Simulation summary

r2SCAN+rVV10 predicts that alpha-titanium silicon carbide has a total magnetic moment per atom of 0.00 μB/atom. rev-vdW-DF2 gives α-chromia (remark: in its own antiferromagnetic order) a total magnetic moment per atom of 0.00 μB/atom.